Simulation summary

1. Mn3Co2IrGe6 (Cmmm): DFT (r2SCAN) net magnetic moment μ 0.5 Bohr magnetons per atom
2. Mn₂FeCo (P4mm), -0.75% biaxial strain in the (110) plane: DFT (PBE) net magnetic moment μ 1.7 Bohr magnetons per atom